Simulation summary

With OFR2, we obtain for rutile-type IrO2 (-2% strain applied along the [100] axis) a density of states N(E) averaged over approximately EF ± 0.2 eV of 0.499 states/eV per atom, an E_strained − E_unstrained of 1.169 meV per atom and a uniaxial stress (tension positive) of -1.643 GPa.
With DFT (PBEsol), we obtain for Ni2AuZn3 (space group P4/mmm, #123) (cell parameters taken from Ni2AuCu3) (remark: doubtful) a density of states N(E) averaged over approximately EF ± 0.2 eV of 0.416 states/eV per atom.
Calculations on In5Ni (space group P4/mmm, #123) with OFR2 yield a density of states N(E) averaged over approximately EF ± 0.2 eV of 0.543 states/eV per atom.
With DFT-LDA, we obtain for Ca2PdIn (space group P4/mmm, #123) a density of states N(E) averaged over approximately EF ± 0.2 eV of 0.473 states/eV per atom and a Fermi velocity averaged over the Fermi surface of 6.532 10⁵ m/s.
With DFT (PBEsol), we obtain for LaNiBi2 (space group P4/nmm) a density of states N(E) averaged over approximately EF ± 0.2 eV of 0.694 states/eV per atom.
Calculations on Nb5Mo3 (space group P4/mmm, #123) (at 3 gigapascals) with r2SCAN+SOC yield a density of states N(E) averaged over approximately EF ± 0.2 eV of 0.737 states/eV per atom.
Calculations on ScAu2Cd (space group Fm-3m, #225) (cell parameters taken from CeAu2Cd) with v2-sregTM yield a density of states N(E) averaged over approximately EF ± 0.2 eV of 0.620 states/eV per atom and a Fermi velocity averaged over the Fermi surface of 6.202 10⁵ m/s.
Calculations on MgIr3 (space group Imm2) with r2SCAN meta-GGA yield a density of states N(E) averaged over approximately EF ± 0.2 eV of 0.445 states/eV per atom and a Fermi velocity averaged over the Fermi surface of 5.829 10⁵ m/s.
With r2SCAN meta-GGA, we obtain for Cd2La3In (space group P4/mmm, #123) (remark: doubtful: the average over energy may be far from the value at the Fermi level itself, and can even change the other way) a density of states N(E) averaged over approximately EF ± 0.2 eV of 1.201 states/eV per atom.
Calculations on Pb2SiGe3 (space group P3m1, #156) with r2SCAN+rVV10 yield a density of states N(E) averaged over approximately EF ± 0.2 eV of 0.119 states/eV per atom.
Calculations on EuMn2As2 (space group P-3m1, #164) with SOGGA (remark: not the ground state) yield a density of states N(E) averaged over approximately EF ± 0.2 eV of 0.969 states/eV per atom, a DOS spin polarization near EF of 39.62 % and a highest spin moment of any atom of 6.416 μB.
With HSE06 hybrid DFT, we obtain for Ca3PN3 (space group P4/mmm, #123) a density of states N(E) averaged over approximately EF ± 0.2 eV of 0.222 states/eV per atom, a G_VRH of 58.35 GPa, a Young's modulus (Voigt–Reuss–Hill average) of 139.1 GPa, an elastic modulus C11 of 131.8 GPa, an elastic modulus C12 of 28.77 GPa and an elastic modulus C13 of 47.41 GPa.
Calculations on Sc2CoIn (space group P4/mmm, #123) (-1% (100) biaxial strain) with WC yield a density of states N(E) averaged over approximately EF ± 0.2 eV of 0.484 states/eV per atom, a Fermi velocity averaged over the Fermi surface of 4.242 10⁵ m/s, a DOS spin polarization near EF of 15.59 % and a highest spin moment of any atom of 0.934 μB.
Calculations on AgCu5 (space group P4/mmm) (at 5 GPa) with r2SCAN+D3(BJ) yield a density of states N(E) averaged over approximately EF ± 0.2 eV of 0.277 states/eV per atom.
Calculations on AgCoSe2 (space group I-42d) with DFT-LDA yield a density of states N(E) averaged over approximately EF ± 0.2 eV of 0.846 states/eV per atom and a highest spin moment of any atom of 0.000 μB.
Calculations on CGe7 (space group Pmm2) with r2SCAN meta-GGA yield a density of states N(E) averaged over approximately EF ± 0.2 eV of 0.048 states/eV per atom.
With WC, we obtain for Yb2O2Se (space group P-3m1, #164) a density of states N(E) averaged over approximately EF ± 0.2 eV of 3.552 states/eV per atom.
Calculations on Ti2S (space group P-3m1, #164) with GFN1-xTB (tight binding) yield a density of states N(E) averaged over approximately EF ± 0.2 eV of 2.703 states/eV per atom and a Fermi velocity averaged over the Fermi surface of 0.674 10⁵ m/s.
Calculations on Mg4In3Ga (space group P4/mmm, #123) with HSE06 hybrid DFT yield a density of states N(E) averaged over approximately EF ± 0.2 eV of 0.362 states/eV per atom.
Calculations on NiGe (space group P4/nmm) (-1.5% biaxial strain in the (110) plane) with r2SCAN meta-GGA yield a density of states N(E) averaged over approximately EF ± 0.2 eV of 0.296 states/eV per atom, a Fermi velocity averaged over the Fermi surface of 6.013 10⁵ m/s, an E_strained − E_unstrained of 7.035 meV per atom and a ⟨σ∥⟩ (tension positive) of -5.975 GPa.
Calculations on Y2LiSb4 (space group P-4m2, #115) (cell parameters taken from Y2ZnSb4) with optB88-vdW yield a density of states N(E) averaged over approximately EF ± 0.2 eV of 0.408 states/eV per atom.
Calculations on LaRhP (space group I41md, #109) (-2.4% strain applied along the [110] axis) with r2SCAN meta-GGA yield a density of states N(E) averaged over approximately EF ± 0.2 eV of 0.500 states/eV per atom, an E_strained − E_unstrained of 4.265 meV per atom and a uniaxial stress (tension positive) of -2.867 GPa.
Calculations on Mo3Al2 (space group P4/mbm, #127) with HSE06 hybrid DFT yield a density of states N(E) averaged over approximately EF ± 0.2 eV of 0.588 states/eV per atom.
With r2SCAN meta-GGA, we obtain for ZrNiCdAl (space group P-6m2) a density of states N(E) averaged over approximately EF ± 0.2 eV of 0.398 states/eV per atom.